Calculated properties

a-InGaZnO₄ (cooling rate 270 K/ps), Zn atom (neighbours O at 1.93, 1.94, 1.97 and 2.11 Å; nearest metal Ga at 3.08 Å; 2.49 Å from the defect) at interstitial H (charge +1; as a hydroxyl; nearest metals Zn at 2.5 Å, Zn at 2.5 Å, In at 2.7 Å, Ga at 3.0 Å and Ga at 3.0 Å) by LAK ΔSCF on r2SCAN geometries (remark: not checked against measurements; a learned potential made the glass; without the cell's charged background, about 0.2 eV higher per unit of positive charge) => Zn 2p binding energy relative to the average for zinc in the defect-free film 0.41 eV